{"compound": "(11-20) Hg2SeTe surface", "space_group": "#156", "system": "film thickness 11.2 Å", "method": "DFT (PBE)", "remark": "doubtful: it includes the strain energy of another functional's geometry", "surface energy σ [J m⁻²]": 0.07}
{"compound": "InGaAlSb2As", "space_group": "#5", "method": "DFT (PBEsol)", "E_mix (ref. InGaAlSb3 and InGaAlAs3, both Imm2) [meV per atom]": 14.36}
{"compound": "(11-20) In2PSb surface", "space_group": "#166", "system": "film thickness 6.0 Å", "method": "DFT (PBE)", "work function φ [eV]": 4.12}
{"compound": "LaNi2P2", "space_group": "#139", "system": "neutral vacant Ni site, 25 atoms per supercell", "method": "DFT (PBE)", "mean radial displacement of the defect's first coordination shell (positive outward) [Å]": 0.019, "greatest distance moved by any host atom [Å]": 0.073}
{"compound": "(11-20) wurtzite SiGe surface", "space_group": "#186", "system": "slab thickness 11.9 Å, H-passivated", "method": "MS2", "ionisation energy [eV]": 4.76}
{"compound": "W2MoS5Te", "space_group": "#8", "system": "neutral vacant S site (site 2 of 5), 27 atoms per supercell", "method": "r2SCAN meta-GGA", "calculated width of the largest electronic gap close to E_F [eV]": 0.507, "calculated electronic gap between occupied and empty levels [eV]": 0.507}
{"compound": "(100) tetragonal rutile tin(IV) oxide surface", "system": "film thickness 12.0 Å", "method": "PW91", "ionisation energy [eV]": 7.76, "measured": "SnO2 (P42/mnm): ionisation energy = 8.6 eV"}
{"compound": "Pb4S2SeTe", "space_group": "R3m", "system": "(11-20) surface, 11.0 Å film", "method": "r2SCAN meta-GGA", "EA [eV]": 3.80}
{"compound": "Co4Al3Ga", "space_group": "Im-3m", "method": "r2SCAN meta-GGA", "bulk modulus K [GPa]": 200}
{"compound": "Al5P2As2Sb", "space_group": "Imm2", "system": "neutral Sb-on-Al antisite (next to 4 As), 30-atom cell, from the pure elements", "method": "PET-OMat-S (machine-learned potential)", "E_f [eV]": 2.44}
{"compound": "Li7Ag2N3", "space_group": "#166", "method": "DFT (PBE)", "V/N [Å3/atom]": 11.8}
{"compound": "ZrTi2N3", "space_group": "Immm", "system": "(001) surface, 9.3 Å film", "method": "DFT (PBE)", "work function φ [eV]": 3.35}
{"compound": "Si2CGe", "space_group": "#156", "system": "N substituting for C, 1 in every 9 substituted", "method": "DFT (PBEsol)", "N(E) within ~0.4 eV of E_F [states/eV per atom]": 0.226}
{"compound": "HfVSe4", "space_group": "#10", "method": "PBE+D3(BJ)", "net magnetization [μB per atom]": 0.19}
{"compound": "Al3As2Sb", "space_group": "P3m1", "method": "DFT (PBEsol)", "cell parameter a [Å]": 4.133, "unit-cell parameter c [Å]": 10.13}
{"compound": "zirconium(IV) oxide", "space_group": "#29", "system": "neutral vacant O site (4-fold site), 24-site supercell, μ_O at the O-rich limit", "method": "DFT-LDA", "remark": "doubtful: it includes the strain energy of another functional's geometry", "E_f [eV]": 6.52}
{"compound": "Ba3Sr3GaBiO2", "space_group": "P-4m2", "method": "SevenNet-l3i5 (machine-learned potential)", "elastic-constant Debye temperature T_D [K]": 170.9}
{"compound": "(100) GeSiO4 surface", "space_group": "#65", "system": "film thickness 12.3 Å", "method": "HSE06@PBE", "EA [eV]": 4.99}
{"compound": "Pb2HfRuO6", "space_group": "#123", "method": "MACE-MPA-0 (machine-learned potential)", "bulk modulus K [GPa]": 174}
{"compound": "(010) SnGe2STe2 surface", "space_group": "#8", "system": "film thickness 8.4 Å", "method": "DFT (PBE)", "ionisation energy [eV]": 4.75}
{"compound": "schiavinatoite (BNbO4)", "system": "(110) slab, film thickness 4.4 Å", "method": "DFT (PBEsol)", "ionisation energy [eV]": 7.84}
{"compound": "(11-20) WC-type molybdenum monophosphide surface", "system": "film thickness 11.3 Å", "method": "DFT (PBE)", "mean nearest-neighbour distance [Å]": 2.428, "height difference between the highest and lowest nuclei in the film [Å]": 10.01, "shortest interatomic contact [Å]": 2.376}
{"compound": "(11-20) NaCoOTe surface", "space_group": "#160", "system": "film thickness 9.8 Å", "method": "r2SCAN meta-GGA", "remark": "doubtful: the cells may differ in a second way, such as a distortion that only some of them made, so their differences needn't come from the stated change", "calculated energy band gap [eV]": 0.19}
{"compound": "Mo2S3Se", "space_group": "#11", "system": "sheet, thickness 1 layer", "method": "HSE06@PBE", "remark": "doubtful", "ionisation energy [eV]": 6.09}